Computed values

## Cu$_2$V$_3$WP$_6$O$_{24}$ (space group P1, #1)
r2SCAN+U results
density: 3.81 g/cm³

## MoLu$_6$Sb$_2$ (space group P$\bar{6}$2m, #189)
r2SCAN+rVV10 results
permittivity at 633 nm (ε1): 6.7
permittivity at 633 nm (ε2): 22

## Cu$_2$GdO$_4$ (space group C2/c, #15)
DFT-r2SCAN results
mean Bader basin volume (Gd): 13.7 Å³
mean Bader basin volume (Cu): 9.3 Å³
mean Bader basin volume (O): 11.4 Å³

## Pr(HPO$_3$)(H$_2$PO$_2$)·2H$_2$O (space group P2$_1$2$_1$2$_1$, #19)
r2SCAN+rVV10 results
mean Bader charge (Pr): 2.38 e
mean Bader charge (H): 0.11 e
mean Bader charge (P): 3.56 e
mean Bader charge (O): -1.47 e